Cl/RuAl(100) (Al-terminated surface), 1.4 Cl/nm², most stable site by r2SCAN+rVV10 on rescaled rev-vdW-DF2 geometries (remark: the same calculation in rev-vdW-DF2 missed its lab check on pure metals) => adsorption energy (Cl taken from gaseous HCl minus ½ H2, negative if exothermic) -2.03 eV
AlMe2Cl adsorbed on a free sheet of graphene, coverage 0.77 per nm², intact by rev-vdW-DF2//r2SCAN+rVV10 (remark: not checked against measurements) => binding energy relative to ½ (Me2AlCl)2 in the gas phase (negative = more stable than the free molecule) 0.16 eV
one N2 molecule on free-standing monolayer 1H-MoS2 with one S vacancy in the upper face by HSE06-D3(BJ) on r2SCAN+rVV10 geometries (remark: r2SCAN+rVV10 missed its lab check on the few such cases measured) => adsorption energy (in its physisorption well on the upper side, negative if bound) -0.206 eV
AlMe3 adsorbed on bare 4H-SiC(11-20), coverage 0.93 × 10¹⁴ cm⁻², molecular state by rev-vdW-DF2//r2SCAN+rVV10 (remark: the same calculation in r2SCAN+rVV10 missed its lab check) => adsorption energy with respect to half a free trimethylaluminum dimer -2.52 eV
AlMe2Cl adsorbed on AlN(10-10), with one NH2 on each top Al and one H on each top N, coverage 1.08 × 10¹⁴ cm⁻², molecular state by HSE06-D3//r2SCAN+rVV10 (remark: not checked against measurements) => binding energy relative to ½ (Me2AlCl)2 in the gas phase (negative = more stable than the free molecule) -1.23 eV
AlMe2Cl adsorbed on Ge(111), with one Cl on each top Ge atom, coverage 0.80 per nm², intact by HSE06-D3//r2SCAN+rVV10 (remark: not checked against measurements) => binding energy relative to ½ (Me2AlCl)2 in the gas phase (negative = more stable than the free molecule) 0.28 eV
AlMe3 adsorbed on β-Si3N4(0001) with 6.0 F and 6.0 NH per nm², coverage 0.67 per nm², intact by rev-vdW-DF2//r2SCAN+rVV10 (remark: not checked against measurements; at best metastable, as a reacted form is lower in r2SCAN+rVV10) => adsorption energy with respect to half a free trimethylaluminum dimer -0.15 eV
AlMe3 adsorbed on bare amorphous InGaZnO4, coverage 0.86 per nm², intact by r2SCAN+rVV10 (remark: not checked against measurements; one small patch, and a learned potential made the glass; at best metastable, as a reacted form is lower in r2SCAN+rVV10) => adsorption energy with respect to half a free trimethylaluminum dimer -1.94 eV
adsorbate-free GaAs(111)A in its (2×2) phase, reaction As2(g) → As2* (adsorption of a growth species), surface cell area 1.66 nm² by r2SCAN+rVV10 (remark: not checked against measurements; includes a rearrangement of the surface) => adsorption energy (negative values indicate binding) -1.12 eV
N adatom on Ru(0001), 1.7 N/nm², most stable site by r2SCAN+rVV10 on rescaled rev-vdW-DF2 geometries (remark: the same calculation in rev-vdW-DF2 missed its lab check on pure metals) => adsorption energy of N relative to gas-phase NH<sub>3</sub> − 3/2 H<sub>2</sub> (negative = exothermic) -0.33 eV
atomic H on the Al-terminated γ-TiAl(110) surface, indices of the four-atom cell, 1.5 H atoms/nm², most stable site by RPBE on rescaled rev-vdW-DF2 geometries (remark: the same calculation in rev-vdW-DF2 missed its lab check on pure metals) => reaction energy for 1/2 H<sub>2</sub>(g) → H(ads) (negative means exothermic) -0.37 eV
adsorbed AlCl3 on bare amorphous Al2O3, molecular adsorbate, areal density 0.90 nm⁻² by RPBE-D3//r2SCAN+rVV10 (remark: not checked against measurements; partly dissociated, with a bond stretched by over 18%; one small patch, and a learned potential made the glass; a bond of the surface opens) => adsorption energy relative to ½ Al<sub>2</sub>Cl<sub>6</sub> -2.59 eV
clean Si(001)-2×1, reaction As2(g) → As2* (adsorption of a growth species), 2.36 nm² cell by r2SCAN+rVV10 (remark: not checked against measurements) => adsorption energy (negative values indicate binding) -4.20 eV
AlCl3* on rutile TiO2(110) fluorinated with 5.2 on-top and 5.2 bridging F per nm², molecular adsorbate, areal density 0.87 nm⁻² by RPBE-D3//r2SCAN+rVV10 (remark: not checked against measurements; the gap nearly closes, so it's sensitive to the cell and method; depends on the slab's thickness; the surface is metastable, as it has a lower form) => adsorption energy relative to ½ Al<sub>2</sub>Cl<sub>6</sub> -0.34 eV
C/NbSi<sub>2</sub>(10-12) (Si-terminated surface), 1.0 C/nm², most stable site by rev-vdW-DF2 (remark: this method missed its lab check on pure metals) => energy of adsorption per C atom from CH<sub>4</sub> gas, releasing 2 H<sub>2</sub> to the gas phase (negative for an exothermic reaction) 1.76 eV
atomic F on the Si-terminated NiSi2(111) surface, 2.0 F atoms/nm², most stable site by RPBE on rescaled rev-vdW-DF2 geometries (remark: the same calculation in rev-vdW-DF2 missed its lab check on pure metals) => adsorption energy (F taken from gaseous HF minus ½ H2, negative if exothermic) -1.33 eV
AlCl3 adsorbed on bare monoclinic WO3(001), coverage 0.92 per nm², intact by HSE06-D3//r2SCAN+rVV10 (remark: not checked against measurements) => adsorption energy relative to ½ Al<sub>2</sub>Cl<sub>6</sub> -1.28 eV
AlCl3* on rutile GeO2(110) fluorinated with 5.6 on-top and 5.6 bridging F per nm², molecular adsorbate, areal density 0.93 nm⁻² by rev-vdW-DF2//r2SCAN+rVV10 (remark: not checked against measurements; the gap nearly closes, so it's sensitive to the cell and method; depends on the slab's thickness; at best metastable, as a reacted form is lower in r2SCAN+rVV10) => adsorption energy relative to ½ Al<sub>2</sub>Cl<sub>6</sub> -0.16 eV
one Kr atom on free-standing monolayer h-BN with a ten-atom hole (two fused rings) whose 8 rim atoms each carry one H, the relaxed defect's two sides differ, and one is called the upper by RPBE-D3(0) on r2SCAN+rVV10 geometries (remark: r2SCAN+rVV10 missed its lab check on the few such cases measured) => adsorption energy (in its physisorption well on the upper side, negative if bound) -0.132 eV, adsorption energy (in its physisorption well on the way out below, negative if bound) -0.177 eV
AlCl3 on GaN(10-10) with each top-layer Ga capped by one F and each top-layer N by one H, molecular adsorbate, areal density 1.01 nm⁻² by RPBE-D3//r2SCAN+rVV10 (remark: not checked against measurements; at best metastable, as a reacted form is lower in r2SCAN+rVV10) => adsorption energy relative to ½ Al<sub>2</sub>Cl<sub>6</sub> -0.77 eV
AlMe2Cl adsorbed on a free monolayer of h-BN, coverage 0.74 × 10¹⁴ cm⁻², molecular state by ωB97M-V//r2SCAN+rVV10 (remark: not checked against measurements) => binding energy relative to ½ (Me2AlCl)2 in the gas phase (negative = more stable than the free molecule) -0.01 eV
Al(CH3)2Cl/GaSb(110) (clean surface), coverage 0.63 × 10¹⁴ cm⁻², molecular state by RPBE-D3//r2SCAN+rVV10 (remark: the same calculation in r2SCAN+rVV10 missed its lab check) => binding energy relative to ½ (Me2AlCl)2 in the gas phase (negative = more stable than the free molecule) -0.56 eV
S/CoSi<sub>2</sub>(111) (Si-terminated surface), 2.0 S/nm², most stable site by r2SCAN+rVV10 on rescaled rev-vdW-DF2 geometries (remark: the same calculation in rev-vdW-DF2 missed its lab check on pure metals; the thin clean slab is slightly more stable with its upper planes slid) => energy of adsorption per S atom from H<sub>2</sub>S gas with release of H<sub>2</sub> gas (negative for an exothermic process) -1.13 eV
AlMe3 adsorbed on amorphous Ta2O5 with 4.7 OH per nm², coverage 0.79 × 10¹⁴ cm⁻², molecular state by HSE06-D3//r2SCAN+rVV10 (remark: not checked against measurements; one small patch, and a learned potential made the glass; the surface is metastable, as it has a lower form) => adsorption energy with respect to half a free trimethylaluminum dimer -1.36 eV